Calculated properties

Compound; Space group; Functional; Density [g/cm³]; Energy above competing phases [meV/atom]; Cohesive energy [eV/atom]
As₂S₂Te; P2₁/c; r2SCAN+rVV10; 4.35; 13; 3.07